Fe on W's site beside O on Se's site in free-standing monolayer 2H-WSe<sub>2</sub>; rev-vdW-DF2 (remark: a lower bound, as the guest's own compounds aren't counted; not checked against measurements); E<sub>f</sub>(X⁰) under W-rich conditions (μ_Fe from bulk bcc Fe, μ_O from gas-phase O<sub>2</sub>) -0.23 eV; E<sub>f</sub>(X⁰) under Se-rich conditions (μ_Fe from bulk bcc Fe, μ_O from gas-phase O<sub>2</sub>) -0.97 eV